r²SCAN predicts that Ga at the Sn position (Ga_Sn) in Au3SnSb2 (space group I4/mmm) (1 out of 5) has a substitution energy E_sub of 0.15 eV. r2SCAN+rVV10+SOC predicts that Lu at the Ba position (Lu_Ba) in Ba2LaTaO6 (space group R-3) (1 out of 8) has a substitution energy E_sub of 1.72 eV.